Simulation summary

crystal, space group, functional, result
Ag2Cu3Ir, "P2/m, no. 10", BLYP, mean density of states in a window of roughly ±0.2 eV centred on EF 0.649 states/eV per atom
Co2MoRu3, "P-6m2, no. 187", HISS, mean density of states in a window of roughly ±0.2 eV centred on EF 0.501 states/eV per atom; spin polarization near the Fermi level -20.23 %; maximum spin magnetic moment on a single atom 2.436 μB
CaLaSi2, "Cmcm, no. 63", DFT-PBEsol, "mean density of states in a window of roughly ±0.2 eV centred on EF 0.575 states/eV per atom; Hill-averaged shear modulus GH 42.64 GPa; VRH Young's modulus 102.9 GPa; polycrystalline Poisson's ratio ν (Hill average) 0.206; longitudinal sound velocity vl (polycrystalline) 5.321 km s⁻¹; speed of sound (shear waves, polycrystal) 3.236 km s⁻¹"
CoIrNbRu, "Pmmm, no. 47", DFT (LDA), mean density of states in a window of roughly ±0.2 eV centred on EF 0.812 states/eV per atom; average electron speed at the Fermi level 4.248 10⁵ m/s